Simulation summary

According to RPBE, the (010) surface of AgPS3 (space group C2/m) (6.7 Å film) has an ionization potential of 5.5 eV.
According to r2SCAN, the neutral C vacancy in smithsonite (zinc carbonate) (40-atom host supercell) has a net spin moment of the cell of 4 μB and a largest spin moment on one atom of 1.116 μB.